Calculations on BaHfAs2O8 (No. 12) with SevenNet-0+D3(BJ) (machine-learned potential) yield a lowest optical phonon frequency at Γ (imaginary shown as negative) of 20.57 cm-1. With SevenNet-l3i5 (machine-learned potential), we obtain for CdI2-type palladium ditelluride (-1% axial strain in the [11-20] direction) a lowest optical phonon frequency at Γ (imaginary shown as negative) of 71.47 cm-1. Calculations on IrCoCuAl (F-43m) with PET-OMat-S (machine-learned potential) yield a lowest optical phonon frequency at Γ (imaginary shown as negative) of 153.6 cm-1. With PBEsol, we obtain for magnesium metastannate (No. 167) a lowest optical phonon frequency at Γ (imaginary shown as negative) of -211.3 cm-1, a mean electronic dielectric constant ε∞ of 4.157, a directionally averaged long-wavelength refractive index of 2.039 and a birefringence Δn (ne − no) of 0.053. Calculations on KClF2 (No. 12) with r2SCAN yield a lowest optical phonon frequency at Γ (imaginary shown as negative) of 108.5 cm-1, a mean electronic dielectric constant ε∞ of 2.136 and a directionally averaged long-wavelength refractive index of 1.462. Calculations on VGeO4 (I-4) (-2% uniaxial strain along [001]) with HSE06 yield a lowest optical phonon frequency at Γ (imaginary shown as negative) of 130.4 cm-1. With r2SCAN, we obtain for SrPtO3 (No. 74) a lowest optical phonon frequency at Γ (imaginary shown as negative) of 87.47 cm-1. With PBEsol, we obtain for CuGeP2 (I-42d) a lowest optical phonon frequency at Γ (imaginary shown as negative) of 97.22 cm-1, a phonon contribution to the basal-plane electrical resistivity at 300 K of 31.05 uOhm cm, a c-axis electron-phonon resistivity at 300 K of 26.60 uOhm cm, an EPC constant λ of 0.571 and a 300 K electron mean free path of 5.455 nm. With MACE-MPA-0 (machine-learned potential), we obtain for TiAu2 (No. 139) (+2.4% axial strain in the [100] direction) a lowest optical phonon frequency at Γ (imaginary shown as negative) of 108.0 cm-1. Calculations on YCo2P2 (No. 139) with HSE12s yield a lowest optical phonon frequency at Γ (imaginary shown as negative) of 152.8 cm-1. With PBEsol, we obtain for WNb5 (No. 65) a lowest optical phonon frequency at Γ (imaginary shown as negative) of 141.5 cm-1. Calculations on Co3N (P6322) (-2.25% biaxial strain in the (11-20) plane, other dimensions held) with PBEsol yield a lowest optical phonon frequency at Γ (imaginary shown as negative) of 158.9 cm-1. Calculations on Cd4Hg2S3TeSe2 (No. 8) ((001)-plane biaxial strain: -3.6%) with r2SCAN yield a lowest optical phonon frequency at Γ (imaginary shown as negative) of 15.25 cm-1. With HSE06, we obtain for CaHfIr2Al (No. 119) a lowest optical phonon frequency at Γ (imaginary shown as negative) of 106.1 cm-1. Calculations on Hf2RhCu3 (No. 99) (pressure: 16 GPa) with PBEsol yield a lowest optical phonon frequency at Γ (imaginary shown as negative) of 89.11 cm-1. Calculations on Ti2S3Te (P3m1) with r²SCAN+D3(BJ) yield a lowest optical phonon frequency at Γ (imaginary shown as negative) of 32.75 cm-1. Calculations on N (P63/mmc) (at 0.5 GPa) with HSE06+D3 yield a lowest optical phonon frequency at Γ (imaginary shown as negative) of -46.36 cm-1. With SevenNet-l3i5 (machine-learned potential), we obtain for MgNbIrNi (No. 216) a lowest optical phonon frequency at Γ (imaginary shown as negative) of -76.61 cm-1. Calculations on MgSbO3 (No. 148) with r2SCAN yield a lowest optical phonon frequency at Γ (imaginary shown as negative) of 113.6 cm-1, a mean electronic dielectric constant ε∞ of 4.777, a directionally averaged long-wavelength refractive index of 2.186 and a birefringence Δn (ne − no) of -0.070. With r2SCAN, we obtain for Al3NPAs (No. 156) a lowest optical phonon frequency at Γ (imaginary shown as negative) of 86.34 cm-1. Calculations on ScNbMoGa (No. 99) (+1% (110) biaxial strain, out-of-plane dimension fixed) with HSE06 yield a lowest optical phonon frequency at Γ (imaginary shown as negative) of 87.67 cm-1. Calculations on NaCl-type cadmium(II) selenide ((110)-plane biaxial strain: -2.4%) with HSE06 yield a lowest optical phonon frequency at Γ (imaginary shown as negative) of 78.43 cm-1. With PBEsol, we obtain for TaNO (I41md) a lowest optical phonon frequency at Γ (imaginary shown as negative) of 96.22 cm-1, a mean electronic dielectric constant ε∞ of 7.487 and a directionally averaged long-wavelength refractive index of 2.736. Calculations on SbNO (No. 9) ((001)-plane biaxial strain: +1%) with BEEF-vdW yield a lowest optical phonon frequency at Γ (imaginary shown as negative) of 126.0 cm-1. Calculations on MgHfIr2 (No. 225) with HSE06 yield a lowest optical phonon frequency at Γ (imaginary shown as negative) of 163.9 cm-1. With rVV10, we obtain for Ti3S2Te4 (No. 156) a lowest optical phonon frequency at Γ (imaginary shown as negative) of 20.03 cm-1. With r2SCAN, we obtain for ZrIrCoAl (F-43m) (-1.2% biaxial strain in the (001) plane) a lowest optical phonon frequency at Γ (imaginary shown as negative) of 165.1 cm-1. With optB88-vdW+U, we obtain for CrAs2 (P63/mmc) a lowest optical phonon frequency at Γ (imaginary shown as negative) of 58.66 cm-1. With r2SCAN, we obtain for RbAsS2 (No. 9) ((010)-plane biaxial strain: +2%) a lowest optical phonon frequency at Γ (imaginary shown as negative) of 31.18 cm-1, a mean electronic dielectric constant ε∞ of 3.883 and a directionally averaged long-wavelength refractive index of 1.971. Calculations on NbPtCuAl (No. 216) with MACE-MPA-0 (machine-learned potential) yield a lowest optical phonon frequency at Γ (imaginary shown as negative) of 97.21 cm-1. Calculations on K2CoF2Br2 (No. 12) (+2% (001) biaxial strain, out-of-plane dimension fixed) with PBEsol yield a lowest optical phonon frequency at Γ (imaginary shown as negative) of 61.01 cm-1. With MACE-MPA-0 (machine-learned potential), we obtain for NbNiSn (F-43m) (at 3 GPa) a lowest optical phonon frequency at Γ (imaginary shown as negative) of 203.3 cm-1.